DFT results

We ran DFT-HSE06 on CoTeI in P3m1 and found that its calculated bandgap is 0.87 eV.

We ran DFT-PBE on UFe4Al8 in I4/mmm and found that its ΔHf is -0.33 eV per atom.

We ran r2SCAN+U on Na2TiCl4 in Pbam and found that its volumetric mass density is 2.44 g/cm³ and its decomposition energy ΔEd (compound minus competing phases) is 7 meV per atom.

When ThFeH8 in Amm2 is calculated with DFT-r2SCAN, the ΔHf is -0.18 eV per atom.

We ran DFT-PBE on Mo2SbS2 in P2_1/m and found that its calculated bandgap is 0.00 eV.

When NaSbS2 (β, NaCl type, high-temperature modification, Fm-3m) is measured, the density is 3.6 g/cm³ (X-ray density). We ran r2SCAN+rVV10 on alpha-NaSbS2 and found that its volumetric mass density is 3.67 g/cm³ and its cohesive energy Ec is 3.33 eV per atom.

We ran DFT-PBE on HfReOs in Cmcm and found that its ΔHf is -0.39 eV per atom.

When TlAsTe2 in Fd-3m is calculated with r2SCAN+rVV10, the volume is 29.8 Å³ per atom.

We ran r2SCAN+rVV10 on MgIn2S4 in P3m1 and found that its ΔHf is -0.96 eV per atom.

When BeI2 in I-42d is calculated with DFT-HSE06, the calculated bandgap is 4.67 eV.

We ran DFT-r2SCAN on Cr3ZnSb3Te in P3m1 and found that its largest atomic magnetic moment is 3.48 μB, its μ_0M_s is 0.00 T, its absolute DOS spin polarization at EF is 0.0 % and its energy change from FM to the most stable non-FM ordering is -50.4 meV per magnetic atom.

We ran r2SCAN+rVV10 on LuTeF in Pnma and found that its volumetric mass density is 7.66 g/cm³, its decomposition energy ΔEd (compound minus competing phases) is 26 meV per atom and its cohesive energy Ec is 5.47 eV per atom.